Computed values

1. WMoSe2Te2 (P3m1, #156): optB88-vdW volume 24.1 Å^3/atom
2. CuInIr4O8 (F-43m, #216): GGA-PBEsol mean density of states in a window of roughly ±0.4 eV centred on E_F 0.317 states/eV per atom
3. Ga3YN4 (Cm, #8): mBJ calculated band gap E_g 2.46 eV
4. Ge (P43212, #96): HSE06 hybrid DFT (remark: doubtful: the step to a band edge, which was taken from another method's bands, may not hold here) calculated band gap E_g 0.76 eV